Simulation summary

When a complex of interstitial oxygen and a germanium dopant on a zirconium site (Oᵢ–Ge_Zr) in monoclinic O₂Zr (P2₁/c) (charge state +1, total spin 1/2, approximate point group C1) is calculated with r2SCAN on HSE06 geometries, the spin population summed over all Ge atoms is -0.01 electrons, the spin population summed over all O atoms is 1.01 electrons and the spin population summed over all Zr atoms is -0.01 electrons.
When gaseous Pd(allyl) (name: (allyl)palladium) is calculated with binary-encounter-Bethe (BEB) theory on G0W0 levels//ωB97X-D3(BJ) (remark: not checked against measurements), the 50 eV total electron ionisation (EI) cross-section is 16.0 Å², the 70 eV total electron ionisation (EI) cross-section is 16.6 Å², the 100 eV total electron ionisation (EI) cross-section is 16.1 Å², the 200 eV total electron ionisation (EI) cross-section is 12.9 Å², the 500 eV total electron ionisation (EI) cross-section is 7.67 Å² and the 1000 eV total electron ionisation (EI) cross-section is 4.67 Å².
We ran HSE06 on a complex of a chlorine dopant on an oxygen site and a chlorine dopant on an oxygen site (Cl_O–Cl_O) in α-Al₂O₃ (charge +1, spin 1/2, about C1 symmetry, nucleus: Al with 3 O at 1.78 to 1.80 Å, part of the defect and with the most spin) (remark: this charge is never the stable one; the isotropic part lacks core polarization) and found that its aluminum-27 A-tensor principal value closest to zero is 1068 MHz, its principal ²⁷Al hyperfine coupling of second-largest magnitude is 1068 MHz and its largest-magnitude principal value of the ²⁷Al hyperfine tensor is 1187 MHz.
When polar orthorhombic (Pca21) ZrO2 with Ge on 3.12% of the cation sites and Ti on 3.12% of the cation sites (stress-free, one quasi-random Zr30GeTiO64 cell, uniform polarization reversal through the tetragonal structure) is calculated with HSE06 on r2SCAN+rVV10 geometries, the calculated bandgap (at the transition state) is 4.88 eV.
When the etch step (*CH2)SiF3 + HCl(g) → *CH3 + SiClF3(g) (HCl breaking the last Si-C back bond) on SiO₂(101) surface in the α-cristobalite phase with a silanol number of 4.9 OH/nm² (single silanols) (lateral cell size: 1.63 nm²) is calculated with r2SCAN+rVV10, the ΔE_ZPE, adsorbed reactant to TS is -0.04 eV, the ΔZPE (separated reactants → TS) is 0.01 eV, the ΔZPE_ads (before reaction) is 0.05 eV and the ΔE_ZPE (separated reactants → separated products) is 0.11 eV.
We ran HSE06 on a phosphorus dopant on an oxygen site (P_O) in beta-Ga₂O₃ (O site surrounded by 3 Ga atoms averaging 1.91 Å away, m_tot(q = +1) = 0 μB, m_tot(q = 0) = 1 μB, q = +1 not in its ground-state configuration) (remark: a lower electronic state was found; one charge is never the lowest (negative U); other motions may carry the capture; one vibration describes it poorly; the host also self-traps holes; from an extrapolated curve; such barriers missed their lab check, and real ones can be far lower) and found that its Marcus activation energy for hole capture by the defect in charge state 0 is 0.08 eV.
When a complex of an interstitial fluorine atom and nitrogen at a substitutional site (Fᵢ–N_Ge) in Ge-I (experimental cell, Q = 0, pseudo-Cs symmetry (strictly C1)) is calculated with r2SCAN (remark: the structure may be metastable in r2SCAN), the average distance between the defect N and its 3 neighbouring Ge atoms in a supercell of 64 lattice sites sampled at a single k-point is 1.950 Å, the F–Ge bond length at the defect (64-site supercell, single k-point) is 1.792 Å and the total magnetic moment (spin contribution) is 0 μ_B.
When HF₂⁻-mediated Si–O bond scission in the SiO₂ model cluster Si(OSiH₃)(OH)₂-OSiH₃ in water (A-type (associative) path, +1 explicit H2O, 1 M etchant) is calculated with DLPNO-CCSD(T)/CBS//B3LYP-D4 plus ωB97M-V/SMD solvation (remark: this method missed its lab check; with so few waters the barrier may be far off), the Gibbs free energy of activation ΔG‡ at 25 °C for the greatest climb from the reactants or any previously reached minimum is 41.8 kJ/mol and the base-10 logarithm of the per-bond Eyring rate in s⁻¹ at 25 °C and an etchant concentration of 1 mol L⁻¹ is 5.5.